First-principles data

C16H12Br2CuN4 in P-1 was studied in r²SCAN+rVV10, where its mean Bader basin volume V_Bader of Cu equals 11.9 Å3, its mean Bader basin volume V_Bader of C equals 9.9 Å3, its mean Bader basin volume V_Bader of N equals 11.8 Å3, its mean Bader basin volume V_Bader of H equals 6.4 Å3 and its mean Bader basin volume V_Bader of Br equals 39.6 Å3. Within r²SCAN+rVV10, Cs2LiRhCl6 in P-3m1 is found to have an E_form of -1.8 eV/atom. Within DFT-r2SCAN, Na4ZnU3N8 in R-3m is found to have a 11 component of the elastic stiffness tensor in Voigt notation of 217 GPa, a 12 component of the elastic stiffness tensor in Voigt notation of 175 GPa, a 13 component of the elastic stiffness tensor in Voigt notation of 29.3 GPa, a 33 component of the elastic stiffness tensor in Voigt notation of 121 GPa, a 44 component of the elastic stiffness tensor in Voigt notation of 29.3 GPa and a 14 component of the elastic stiffness tensor in Voigt notation of 23.0 GPa. Within DFT-r2SCAN, TiCu4Zn3 in P4/mmm is found to have a C_abs/V of a small sphere in water (400–700 nm) of 12 μm²/μm³ and a C_abs/V of a small sphere in water (700–1350 nm) of 5.9 μm²/μm³.